Compound & Space group & Theory & Remark & Result \\
\hline
Hf4CuSi & P4/mcc & r2SCAN & - & Fermi-level DOS projected onto Hf 5d orbitals (per eV per Hf atom) 1.29; Fermi-level DOS projected onto Cu 3d orbitals (per eV per Cu atom) 0.15; Fermi-level DOS projected onto Si 3p orbitals (per eV per Si atom) 0.17 \\
V3P6O20 & #20 & r2SCAN+U & - & calculated electronic band gap 0.63 eV \\
C12H14CoLiN10O2 & #15 & HSE06 & - & calculated smallest valence-to-conduction band separation at the same k-point 6.11 eV; calculated fundamental gap including spin–orbit effects 6.07 eV \\
Sr2PdPt & #11 & r2SCAN & metallic, and in good metals electrons carry most of the heat & ratio of bulk to shear moduli (K/G) 2.11; P-wave velocity VP 3.28 km s⁻¹; transverse elastic wave velocity vt 1.77 km s⁻¹; Debye sound velocity vD 1.98 km s⁻¹; Debye temperature TD 197 K; amorphous limit of the lattice thermal conductivity 0.43 W m-1 K-1 \\
CaCu & Pnma & r2SCAN & - & maximum ρλ over the transport axes 23.9 ×10⁻¹⁶ Ω m² \\
Y2SeS2 & #71 & HSE06 & - & calculated electronic band gap 2.68 eV \\
Ga2SbS4 & #87 & r2SCAN+rVV10 & - & mn* parallel to the (001) plane 7.4 m_e; electron effective mass along [001] 12 m_e \\
C14H32MgN10O16 & P-1 & r2SCAN+rVV10 & - & distance between the nearest magnesium and oxygen atoms 2.05 Å \\
K3PmY2S6 & #12 & r2SCAN+rVV10 shifted to the HSE06 gap & - & long-wavelength index of refraction 2.15; ε_inf 4.63; refractive index at a wavelength of 589 nm 2.25; long-wavelength Δn 0.102; birefringence at a wavelength of 589 nm 0.128; constringence 15 \\
Co2OF3 & #74 & r2SCAN+U & - & electron effective mass along [001] 4.4 m_e; electron effective mass me* along the b direction 6.8 m_e; effective mass of electrons along the crystallographic a axis 12 m_e \\
Li2ThSnCl8 & #2 & r2SCAN+rVV10 & - & formation energy per atom -2.01 eV atom⁻¹ \\
ordered Ta0.5Nb0.5S2 & #6 & r2SCAN+rVV10 & - & formation energy per atom -1.22 eV atom⁻¹ \\
SrAg2InF8 & P-1 & r2SCAN & - & mean Ag Bader volume 16.7 Å3; mean Sr Bader volume 16.3 Å3; mean In Bader volume 11.2 Å3; mean F Bader volume 13.6 Å3 \\
Pd3Cu2Ag2 & C2/m & r2SCAN & - & bulk elastic modulus 150 GPa \\
Sc5Ag4Au & #123 & r2SCAN & - & real permittivity ε′ at 633 nm -2.2; ε″(633 nm) 5.9 \\
Cs3Np2ZrSe6 & #12 & r2SCAN+rVV10 & - & total magnetic moment per atom 0.00 μB per atom \\